{"formula": "SrLa4ON4", "sg": "I4/m, no. 87", "xc": "r²SCAN", "⟨V_Bader⟩(Sr) [Å³]": 17.7, "⟨V_Bader⟩(La) [Å³]": 20.0, "⟨V_Bader⟩(O) [Å³]": 16.2, "⟨V_Bader⟩(N) [Å³]": 17.6}
{"formula": "Mo2SBr2", "sg": "Cmcm, no. 63", "xc": "r2SCAN+rVV10", "⟨V_Bader⟩(Mo) [Å³]": 13.6, "⟨V_Bader⟩(S) [Å³]": 21.2, "⟨V_Bader⟩(Br) [Å³]": 33.3}
{"formula": "Ti9InAl2 intermetallic", "sg": "P4/mmm, no. 123", "xc": "r²SCAN", "⟨V_Bader⟩(Ti) [Å³]": 14.8, "⟨V_Bader⟩(In) [Å³]": 27.0, "⟨V_Bader⟩(Al) [Å³]": 22.5}
{"formula": "Ba2FeAs2 (barium iron arsenide)", "sg": "Ibam, no. 72", "xc": "r2SCAN+rVV10", "⟨V_Bader⟩(Ba) [Å³]": 29.5, "⟨V_Bader⟩(Fe) [Å³]": 14.0, "⟨V_Bader⟩(As) [Å³]": 37.6}
{"formula": "RaSr2F6 (radium strontium fluoride)", "sg": "I4/mmm, no. 139", "xc": "r²SCAN", "⟨V_Bader⟩(Ra) [Å³]": 27.2, "⟨V_Bader⟩(Sr) [Å³]": 16.9, "⟨V_Bader⟩(F) [Å³]": 16.2}
{"formula": "Sc13Co2", "sg": "P-1", "xc": "r²SCAN", "⟨V_Bader⟩(Sc) [Å³]": 20.1, "⟨V_Bader⟩(Co) [Å³]": 36.9}
{"formula": "SrHgCd2F8 (strontium mercury cadmium fluoride)", "sg": "Pmmm, no. 47", "xc": "r²SCAN", "⟨V_Bader⟩(Sr) [Å³]": 15.7, "⟨V_Bader⟩(Hg) [Å³]": 17.3, "⟨V_Bader⟩(Cd) [Å³]": 14.0, "⟨V_Bader⟩(F) [Å³]": 13.4}
{"formula": "GaPaCl5 (gallium protactinium chloride)", "sg": "C2/c, no. 15", "xc": "r2SCAN+rVV10", "⟨V_Bader⟩(Ga) [Å³]": 25.9, "⟨V_Bader⟩(Pa) [Å³]": 19.8, "⟨V_Bader⟩(Cl) [Å³]": 33.9}